Simulation summary

According to DFT (PBEsol), YScCSe (space group No. 186) has a bulk modulus B0 of 113 GPa. At the rVV10 level, AsSCl (space group No. 2) shows a bulk modulus B0 of 16 GPa. According to MACE-MPA-0 (machine-learned potential), MnFe4Pt3Co4 intermetallic (space group No. 47) has a bulk modulus B0 of 177 GPa. At the vdW-DF2 level, MgP2O6 (space group P-31m) (on the lattice of MgAs2O6) shows a bulk modulus B0 of 68 GPa. According to MACE-MPA-0 (machine-learned potential), Al2VCr2N5 (space group R3m) has a bulk modulus B0 of 186 GPa. According to DFT (PBEsol), LiTaPtZn intermetallic (space group No. 216) has a bulk modulus B0 of 174 GPa. According to Stillinger-Weber (force field), Cd2Zn2SeTe3 (space group Amm2) has a bulk modulus B0 of 52 GPa. At the EAM (force field) level, Mo2Ag2CuAl3 intermetallic (space group No. 99) shows a bulk modulus B0 of 96 GPa. According to PET-OMat-S+D3(BJ) (machine-learned potential), AgTlBr2Cl2 (space group No. 8) has a bulk modulus B0 of 19 GPa. At the SevenNet-l3i5 (machine-learned potential) level, Ta7Cr intermetallic (space group No. 166) shows a bulk modulus B0 of 200 GPa. According to DFT (LDA), Fe2CoGe (space group F-43m) has a bulk modulus B0 of 249 GPa. At the WC level, Ag2LiSbS4 (space group No. 121) shows a bulk modulus B0 of 45 GPa. At the hybrid DFT (HSE06) level, PtRhNiAl3 intermetallic (space group No. 99) shows a bulk modulus B0 of 195 GPa. At the PET-OMAD-S (machine-learned potential) level, MgCd4Se5 (magnesium cadmium selenide) (space group No. 82) shows a bulk modulus B0 of 49 GPa. According to BEEF-vdW, TaRh2Al intermetallic (space group No. 123) has a bulk modulus B0 of 213 GPa. According to DFT (PBEsol), SnNi5 intermetallic (space group No. 189) has a bulk modulus B0 of 202 GPa. At the PET-MAD-S 1.6 (machine-learned potential) level, SrCa5Te6 (strontium calcium telluride) (space group No. 12) shows a bulk modulus B0 of 40 GPa. According to PET-OMAD-S (machine-learned potential), Ca4N2HCl (space group R-3m) has a bulk modulus B0 of 59 GPa. According to DFT (r2SCAN), Ni3Fe intermetallic (space group No. 194) has a bulk modulus B0 of 214 GPa. At the vdW-DF2 level, BeFe2Si (beryllium iron silicide) (space group No. 123) shows a bulk modulus B0 of 192 GPa. According to DFT (r2SCAN), NbPt2Al3 intermetallic (space group No. 123) has a bulk modulus B0 of 184 GPa. At the DFT (r2SCAN) level, Na2HgSnSSe3 (space group Cm) shows a bulk modulus B0 of 25 GPa. At the rVV10 level, NbSn2S6 (niobium tin sulfide) (space group No. 12) shows a bulk modulus B0 of 37 GPa. At the SevenNet-l3i5 (machine-learned potential) level, VRhTe (vanadium rhodium telluride) (space group No. 216) shows a bulk modulus B0 of 89 GPa. At the rVV10 level, O1-NiO2 shows a bulk modulus B0 of 79 GPa. At the EAM (force field) level, WNi7 intermetallic (space group No. 187) shows a bulk modulus B0 of 176 GPa. At the DFT (PBEsol) level, ZrFeH (zirconium iron hydride) (space group No. 51) shows a bulk modulus B0 of 160 GPa. According to DFT (PBEsol), LaTaSbO6 (space group P312) (on the lattice of LaRuSbO6) has a bulk modulus B0 of 162 GPa. According to PET-OMat-S+D3(BJ) (machine-learned potential), Ba5MgTe5S (space group Cm) has a bulk modulus B0 of 32 GPa. At the DFT (PBEsol) level, SrCuSe2 (strontium copper selenide) (space group No. 123) shows a bulk modulus B0 of 53 GPa. At the DFT (PBEsol) level, CsBe4Bi3 intermetallic (space group No. 123) shows a bulk modulus B0 of 32 GPa. At the PET-OMat-S (machine-learned potential) level, NiZn2Ga (space group P63/mmc) shows a bulk modulus B0 of 104 GPa.